Computed values

When the (001) surface of Pd2Ni3 (space group Immm) (6.8 Å film) is calculated with GGA-PBE, the DOS near E<sub>F</sub> (about ±0.2 eV) is 1.748 states/eV per atom, the spin polarization near the Fermi level is -78.00 % and the highest spin magnetic moment among all atomic sites is 0.864 Bohr magnetons.
When a (11-20)-oriented surface of InGa<sub>2</sub>P<sub>3</sub> (space group P3m1, trigonal) (3.9 Å slab) is calculated with HSE06@PBE, the calculated smallest direct gap is 2.721 eV.
When SnGeSb<sub>4</sub>Se<sub>8</sub> (space group C2/m, monoclinic) is calculated with r2SCAN+rVV10 (remark: doubtful: it includes the strain energy of another functional's geometry), the ΔE<sub>f</sub> is -0.27 eV atom⁻¹.
When Cd<sub>6</sub>Zn<sub>4</sub>S<sub>6</sub>Te<sub>3</sub>Se (space group P1, triclinic) is calculated with GGA-PBEsol, the theoretical density is 5.248 g/cc, the mean nearest-neighbour (NN) spacing is 2.457 angstrom, the length of lattice vector a is 7.095 angstrom, the lattice parameter b is 8.302 angstrom, the unit-cell parameter c is 9.358 angstrom and the mean Se–neighbor distance (4 nearest neighbors) is 2.627 angstrom.
We ran PET-OMat-S (machine-learned potential) on a neutral Mg vacancy in rocksalt MgO (in the magnesium-rich limit, using a cell of 32 atoms) and found that its E<sub>f</sub> is 8.25 eV.
We ran GGA-PBEsol on N at the O position in wurtzite ZnO (dopant: N, 5.56%) and found that its total spin magnetic moment of the cell is 0.932 Bohr magnetons and its highest spin magnetic moment among all atomic sites is 0.264 Bohr magnetons.
We ran GGA-PBEsol on a (100)-oriented surface of B27 TiSi (9.7 Å slab) and found that its DOS near E<sub>F</sub> (about ±0.2 eV) is 0.548 states/eV per atom.
We ran PET-OMat-S (machine-learned potential) on a (11-20)-oriented surface of B<sub>2</sub>NP (space group R3m, rhombohedral) (8.7 Å slab) and found that its surface energy σ is 0.41 J m-2.
We ran HSE06@PBE on CaBi<sub>2</sub>O<sub>4</sub> (space group Imma, orthorhombic) and found that its calculated largest energy gap near the Fermi level is 2.498 eV and its calculated highest occupied to lowest unoccupied eigenvalue gap is 2.498 eV.
We ran GGA-PBEsol on Cs<sub>2</sub>Pb<sub>2</sub>Cl<sub>3</sub>I<sub>3</sub> (space group Pmmm, orthorhombic) and found that its volume is 42.0 Å^3/atom.
When an isolated sheet of Sn<sub>2</sub>S<sub>3</sub>Se is calculated with rev-vdW-DF2, the ionization energy is 6.63 eV.
When a (010)-oriented surface of CoAl<sub>6</sub> (space group Immm, orthorhombic) (9.4 Å slab) is calculated with r²SCAN (remark: doubtful: it includes the strain energy of another functional's geometry), the surface energy σ is 1.39 J m-2.
When a neutral Bi-on-Sb antisite defect (site 1 of 3) in a sheet of BiSb<sub>3</sub>Se<sub>6</sub> (supercell of 20 atoms) is calculated with GGA-PBEsol, the vertical distance between the top and bottom atoms is 6.956 angstrom, the mean outward displacement of first-shell atoms from the defect site is 0.055 angstrom and the largest host-atom relaxation distance is 0.085 angstrom.
When neutral antisite Ge on the Te sublattice in Ge3SSeTe (space group Cm) (supercell size: 24 atoms) is calculated with DFT-LDA, the calculated highest occupied to lowest unoccupied eigenvalue gap is 0.000 eV.
When a (11-20)-oriented surface of HfWN<sub>2</sub> (space group P-6m2, hexagonal) (5.8 Å slab) is calculated with GGA-PBEsol, the DOS near E<sub>F</sub> (about ±0.2 eV) is 0.673 states/eV per atom.
We ran PET-OMat-S (machine-learned potential) on the (110) surface of Mo5As4 (space group I4/m) (20.5 Å film) and found that its surface energy σ is 0.84 J m-2.
When ScAlGa<sub>2</sub>O<sub>6</sub> (space group R3, rhombohedral) is calculated with B3LYP (remark: doubtful: it includes the strain energy of another functional's geometry), the ΔH<sub>mix</sub> relative to AlGaO<sub>3</sub> (R3c) and ScGaO<sub>3</sub> (R3c) is 13.16 meV per atom.
When P substituting for Se in a sheet of Sb2SeTe2 (25% P) is calculated with GGA-PBEsol (remark: doubtful), the total spin magnetic moment of the cell is 0.000 Bohr magnetons and the highest spin magnetic moment among all atomic sites is 0.000 Bohr magnetons.
We ran r²SCAN on Cu substituting for Ni (next to 4 Fe, 2 Ni, 3 Pd and 3 Pt) in Fe3Pt2Pd3Ni4 (space group P2/m) (25% Cu) and found that its DOS near E<sub>F</sub> (about ±0.4 eV) is 0.633 states/eV per atom, its spin polarization near the Fermi level is -54.56 %, its total spin magnetic moment of the cell is 14.01 Bohr magnetons and its highest spin magnetic moment among all atomic sites is 3.409 Bohr magnetons.
When a (001)-oriented surface of Y<sub>2</sub>CdZrO<sub>6</sub> (space group P2<sub>1</sub>/c, monoclinic) (5.8 Å slab) is calculated with GGA-PBE, the ionization energy is 5.93 eV.
When D019 MoCo3 (space group P63/mmc) is calculated with r²SCAN, the magnetization M is 0.47 μ_B/atom.
We ran r2SCAN+D4 on Cl at the Se position in beta-InSe (1 of 16 replaced) (remark: doubtful: the moment doesn't fit the electron count, so bands are partly filled on this k-mesh) and found that its total spin magnetic moment of the cell is 0.556 Bohr magnetons and its highest spin magnetic moment among all atomic sites is 0.056 Bohr magnetons.
We ran GGA-PBE on a (11-20)-oriented surface of KNdO<sub>2</sub> (space group R-3m, rhombohedral) (7.2 Å slab) and found that its highest spin magnetic moment among all atomic sites is 2.824 Bohr magnetons.
We ran EAM (force field) on a (10-11)-oriented surface of NiAl<sub>4</sub> (space group R-3m, rhombohedral) (9.8 Å slab) and found that its surface energy σ is 1.09 J m-2.